Compound & Symmetry & Functional & Bulk modulus [GPa] & experiment \\
\hline
Ta2SiC & P4/mmm & r²SCAN & 223 & - \\
In3GaP2As2 & Fmm2 & SevenNet-0 (machine-learned potential) & 53 & - \\
ordered YAl2.5In0.5 & #139 & GGA-PBE & 71 & - \\
ZnHgCd3Te5 & #1 & PET-OMAD-S (machine-learned potential) & 42 & - \\
Ga5AsSb4 & R3m & PET-OMAD-S (machine-learned potential) & 51 & - \\
α-germanium & - & GGA-PBEsol & 68 & bulk modulus = 74.9 GPa (298 K) \\
Al3NiSc2 & #164 & PET-OMat-S (machine-learned potential) & 86 & - \\
AgInTe2 & I-42d & GGA-PBEsol & 44 & bulk modulus = 29.6 GPa (chalcopyrite) \\
CrHf2N3 & #164 & PET-OMat-S (machine-learned potential) & 248 & - \\
ordered Ge0.7Sn0.3 & #44 & GFN1-xTB (tight binding) & 66 & - \\
PtNiGeSi & Pmc21 & MACE-MPA-0 (machine-learned potential) & 144 & - \\
In4Se3S & C2/m & PET-OMAD-S+D3(BJ) (machine-learned potential) & 35 & - \\